Computed values

formula	space group	system	method	remark	result
C14 ScRu2	-	-	r2SCAN	-	elastic compliance sum S11 + S12 at 0 K 3.80 1/TPa; elastic compliance S13 at 0 K -2.30 1/TPa; elastic compliance S33 at 0 K 6.57 1/TPa
SrCaF4	R-3m	holes	r2SCAN with spin–orbit coupling	-	thermoelectric power at 600 K and a carrier density of 1e+18 cm⁻³ 843 μV/K; thermoelectric power at 600 K and a carrier density of 1e+19 cm⁻³ 645 μV/K; thermoelectric power at 600 K and a carrier density of 1e+20 cm⁻³ 447 μV/K; thermoelectric power at 600 K and a carrier density of 1e+21 cm⁻³ 250 μV/K
ThCuPO	P4/nmm	holes	r2SCAN with spin–orbit coupling	The undoped crystal's own electrons and holes change the coefficient by 10 μV/K or more up to 10²⁰ per cm³ at 300 K, up to 10²⁰ at 600 K and up to 10²⁰ at 900 K, and the second set's often at heavier doping and lower temperature too. Those values hang on the overlap, and on giving electrons and holes the same relaxation time. r2SCAN can close a real gap	max. power factor/τ (T = 300 K) 3.7 ×10¹⁰ W/(m K² s); max. power factor/τ (T = 600 K) 11 ×10¹⁰ W/(m K² s); max. power factor/τ (T = 900 K) 17 ×10¹⁰ W/(m K² s)
rhombohedral Mg3In2Se6	R3, rhombohedral	mobile electrons	r2SCAN with spin–orbit coupling	-	max. power factor/τ (T = 300 K) 1.8 ×10¹⁰ W/(m K² s); max. power factor/τ (T = 600 K) 4.9 ×10¹⁰ W/(m K² s); max. power factor/τ (T = 900 K) 8.6 ×10¹⁰ W/(m K² s)